Task: estimate the r²SCAN result for CaCO3 [P-1].
Answer: theoretical density 2.77 g cm⁻³, ΔE vs. competing phases 7 meV/atom and E_coh per atom 6.07 eV atom⁻¹
Experiment gives CaCO3 (R-3c) a cohesive energy of 2849.3 kJ/mol, or 5.9062 eV per atom (298 K, enthalpy of atomisation at 298.15 K). Experiment gives CaCO3 (calcite, R-3c) a density of 2.72 g/cm³ (from specific gravity).

Q: What does r²SCAN give for LaFeZn4 [P63/mmc]?
A: The theoretical density is 7.20 g cm⁻³, the ΔE vs. competing phases is 111 meV/atom, the E_coh per atom is 2.61 eV atom⁻¹ and the DOS at the Fermi level is 0.53 per eV per atom.

Q: What does r²SCAN give for Na3Cr3Ti2O10 [Cm]?
A: The atomic volume is 11.5 Å³ per atom.

Task: estimate the r²SCAN result for Ca2CoRu3Si4 [P-4m2].
Answer: atomic volume 16.4 Å³ per atom

Q: What does HSE06 give for aluminium orthoborate (AlBO3) [P21/c]?
A: The calculated energy gap is 7.99 eV.

Task: estimate the r²SCAN result for HfVMo [Imma].
Answer: theoretical density 10.61 g cm⁻³, E_coh per atom 5.70 eV atom⁻¹ and DOS at the Fermi level 1.11 per eV per atom

Q: What does r²SCAN+rVV10 give for CsAlTi2O6 [I41/a]?
A: The atomic volume is 18.2 Å³ per atom.

Task: estimate the r²SCAN result for ferric antimonate (FeSbO4) [Cmmm].
Answer: largest site-resolved magnetic moment 3.93 μ_B, μ0M 0.00 T and energy change from FM to the most stable non-FM ordering -49 meV per magnetic atom